DFT results

Within GGA-PBEsol, the [11$\bar{2}$]-oriented open step edge on the (111) face of Pt (Fm$\bar{3}$m) (non-reconstructed (354) vicinal slab, 1 ML step height, 11.1 Å terrace width) is found to have an E$_{step}$(unrelaxed) − E$_{step}$(relaxed) per step period of 486 meV, an excess broken bonds over the flat terrace per repeat unit of the step edge (bond length ≤ 3.32 Å) of 4, a period along the step edge of 4.80 angstrom and a step height h of 2.26 angstrom.